{"compound": "LiCd2GaS4", "space_group": "No. 121", "method": "DFT-HSE06", "computed band gap [eV]": 3.1}
{"compound": "AlGaTeSe4", "space_group": "I-4", "method": "sX-LDA", "computed band gap [eV]": 2.0}
{"compound": "Mn2Ga2Sn", "space_group": "No. 164", "system": "(10-10) surface, thickness t = 11.3 Å", "method": "DFT-PBEsol", "computed band gap [eV]": 0.0}
{"compound": "WRu3Al2", "system": "(110) thin film, parent-cubic {110} orientation, thickness of about 8 Å, with replacement of the outermost aluminum by gallium", "method": "DFT-r2SCAN", "computed band gap [eV]": 0.0}
{"compound": "CoPt2", "space_group": "No. 139", "method": "GAM", "computed band gap [eV]": 0.0}
{"compound": "BaAs3", "space_group": "No. 14", "system": "(010) surface, thickness t = 7.8 Å", "method": "DFT-PBEsol", "remark": "doubtful: the gap is so narrow that the bands may be crossed or inverted", "computed band gap [eV]": 0.1}
{"compound": "Co2Pt2Ni7", "space_group": "C2/m", "system": "(110) surface, 9.7 Å film", "method": "DFT-PBEsol", "computed band gap [eV]": 0.0}
{"compound": "CsRbO2Cl", "space_group": "Cm", "system": "(010) surface, 9.7 Å film", "method": "DFT-HSE06", "remark": "doubtful", "computed band gap [eV]": 0.3}
{"compound": "BaIrRhB2", "space_group": "No. 119", "system": "(100) surface, thickness t = 5.8 Å", "method": "DFT-HSE06", "computed band gap [eV]": 0.0}
{"compound": "Eu2ZnCu3Ga4", "space_group": "Cm", "method": "HISS", "computed band gap [eV]": 0.0}
{"compound": "TiRu3Al2", "system": "(010) thin film, ~13 Å slab cut parallel to the {110} planes of the cubic parent structure", "method": "DFT-r2SCAN", "computed band gap [eV]": 0.0}
{"compound": "zinc tellurite (ZnTeO3)", "space_group": "No. 62", "method": "DFT-HSE06", "computed band gap [eV]": 4.5}
{"compound": "Zr2Ta2Rh", "space_group": "No. 139", "system": "(101) surface, thickness t = 9.7 Å", "method": "DFT-HSE06", "computed band gap [eV]": 0.0}
{"compound": "BaAgI3", "space_group": "No. 12", "system": "(001) surface, thickness t = 10.2 Å", "method": "DFT-r2SCAN", "computed band gap [eV]": 3.5}
{"compound": "Zn2Al3", "space_group": "No. 164", "method": "rMS-RPBEl", "computed band gap [eV]": 0.0}
{"compound": "IrRhGe4", "space_group": "No. 141", "method": "DFT-r2SCAN", "computed band gap [eV]": 0.0}